DFT results

Compound, Space group, Functional, Result
IrGa2Al, Cmcm, DFT (r2SCAN), 5d-projected electron count per Ir site in the occupied bands 8.1; EF-referenced center of mass of the occupied Ir 5d partial DOS -3.34 eV; 4s-projected electron count per Ga site in the occupied bands 1.0; EF-referenced center of mass of the occupied Ga 4s partial DOS -6.87 eV; 4p-projected electron count per Ga site in the occupied bands 2.1; EF-referenced center of mass of the occupied Ga 4p partial DOS -4.21 eV
Cu2InAlS4, I-4, hybrid DFT (HSE06), calculated minimum vertical gap between the valence and conduction bands 2.07 eV; calculated SOC-corrected band gap 2.05 eV